crystal; system; functional; remark; result
antiferrodistortive strontium titanate; Ag dopant on a Ti site (AgTi), charge 0, spin 1/2, about C1 symmetry, nucleus: O with 1 Ag at 1.97 Å, 1 Ti at 2.03 Å and 3 Sr at 2.60 to 2.77 Å, 1.97 Å from the atom with the most spin; r2SCAN on HSE06 geometries; "this charge is never the stable one; some of the distortion may be the host's own"; "quadrupole coupling eQVzz/h of ¹⁷O -9.02 MHz; net spin on the atom (in its Voronoi cell) 0.038 electrons"
one B atom on free-standing monolayer h-BN with a four-atom hole (one N and its three neighbours) whose 6 rim atoms each carry one H; -; r2SCAN+rVV10; "not checked against measurements; roughly relaxed, and needn't be a minimum or a saddle"; energy relative to the free atom (held at the neck of the widest channel) -0.02 eV
anatase TiO2 with 4 Mg for Ti and 8 Sb for Ti in 12 formula units; lowest arrangement found, stress-free, space group Cm, the ideal anatase cell's axes a ≤ b; PBEsol; the same calculation in r2SCAN+rVV10 missed its lab check; "soft-mode frequency along a 260 cm-1; soft-mode frequency along b 268 cm-1; soft-mode frequency along c 416 cm-1"
insertion WCl5(g) + GeH2(g) → W(GeH2Cl)Cl4(g); -; PW6B95-D3(BJ)//ωB97X-D3(BJ); "the same calculation in ωB97M-V missed its lab check on transition metals' reaction enthalpies; strong spin-orbit coupling is left out; the bond is only partly broken in the product"; reaction enthalpy at 298 K -187.5 kJ/mol